Compound & Case & Method & Remark & Result \\
\hline
reaction Al(Me-amd)* → Al* + Me-amd* on Ir(111) & Me-amd: N,N'-dimethylacetamidinate & RPBE//rev-vdW-DF2 & this method puts whole depositions too far uphill & ΔE_rxn (species adsorbed separately) 1.28 eV \\
clean (110) surface of tungsten & reaction SiH2(NEt2)2 → SiH2(NEt2)* + NEt2* (SiH2(NEt2)2 = bis(diethylamino)silane), 1.13 nm² supercell & optB88-vdW//r2SCAN+rVV10 & not checked against measurements & reaction energy with the products still adsorbed, referenced to the separated reactants -3.16 eV \\
the reaction cyclo[CCCHCHCHCH]* → CHCHCHCCCH* on Si-terminated hexagonal MoSi2(10-11) & - & rev-vdW-DF2 & not checked against measurements & ΔE_rxn (species adsorbed separately) 0.73 eV \\
amorphous HfO2 with an unpassivated surface & etch step *HfF3 + HF(g) → *HfF3-F + H (on 1 O) (HF splitting its H-F bond; once the site has reacted with 3 HF), 1.19 nm² surface cell & HSE06-D3(BJ)//r2SCAN+rVV10 & not checked against measurements; one patch of a glass that a learned potential made; other bonds change too; the product isn't quite the equation's & reaction energy from the separated reactants to the product -0.46 eV \\
Si0.5Ge0.5(100)-(2×1), with one H on each dimer atom & etch step H(g) → H (on the site's own Si), with the surface's Ge-Si (the named bond) parted (the first reaction of H• near the Si-Ge back bond of (*Ge)2SiH2; once the site has reacted with 1 H2), 1.22 nm² cell, Si site starting with 1.49 and 1.49 Å bonds to H and 2.38 and 2.38 Å bonds to Ge & rev-vdW-DF2//r2SCAN+rVV10 & not checked against measurements; one random arrangement of the alloy & reaction energy from the separated reactants to the product -1.40 eV \\
hydroxylated m-ZrO2(-111) surface (4.5 bridging OH/nm²) & reaction [C4H8O]H* + HfCl4 → [C4H8O]HfCl3* + HCl at a full inhibitor layer of butanal (bound by butanal + H* → C4H9O*; 3.0 per nm²), 1.33 nm² supercell & r2SCAN+rVV10 & not checked against measurements; the separated products may be too high & E(separated products) − E(separated reactants) -1.39 eV \\
B2(ads) → 2 B(ads) on Mo(321) & - & RPBE//rev-vdW-DF2 & not checked against measurements & ΔE_rxn (species adsorbed separately) 0.20 eV \\
the reaction NH2NH* → NH2N* + H* on N-terminated ε-TaN(10-11) & - & optB88-vdW//rev-vdW-DF2 & not checked against measurements & ΔE_rxn (species adsorbed separately) -0.84 eV \\
SiH2F2* -> SiH2F* + F* on δ-Ni2Si(100) with Ni termination, in the b < a < c setting & - & RPBE//rev-vdW-DF2 & not checked against measurements & ΔE_rxn (species adsorbed separately) 0.50 eV \\
amorphous Si3N4 with surface densities of 4.3 NH2 and 4.3 NH per nm² & reaction NH2* + EtOH → OEt* + NH3 (EtOH = ethanol), 1.16 nm² supercell & HSE06-D3(BJ)//r2SCAN+rVV10 & not checked against measurements; its edge-sharing tetrahedra may be unusually reactive; one patch of a glass that a learned potential made; the slab has a lower form & reaction energy with the products still adsorbed, referenced to the separated reactants -1.20 eV; E(separated products) − E(separated reactants) -0.69 eV; desorption energy E_des of the gas-phase product 0.51 eV \\
breakdown of CHCHCHCCH already adsorbed on Hf/N-terminated HfN(100) into CHCHCH* and CHC* & - & rev-vdW-DF2 & not checked against measurements; the program warned about an electronic state & ΔE_rxn (species adsorbed separately) 0.44 eV \\
the reaction AlH(CH3)F* → AlH(CH3)* + F* on Al/Ir-terminated IrAl(110) & - & RPBE//rev-vdW-DF2 & this method puts whole depositions too far uphill; a bond is so stretched that an adsorbate may be little more than its pieces & ΔE_rxn (species adsorbed separately) 0.85 eV \\